When an O atom (bonded to 1 In and 2 Ga; 3.96 Å from the defect) at an O vacancy (charge +2; the missing O was bonded to 1 In, 1 Ga and 1 Zn; nearest metals Zn at 2.0 Å, In at 2.3 Å, Ga at 2.9 Å, Zn at 3.2 Å and Ga at 3.3 Å) in amorphous InGaZnO4 of low density (4.75 g/cm³) is calculated with r²SCAN (remark: such values missed their lab check; a learned potential made the glass), the nuclear quadrupole coupling constant C_Q of ¹⁷O is 3.72 MHz and the quadrupole asymmetry parameter η is 0.11.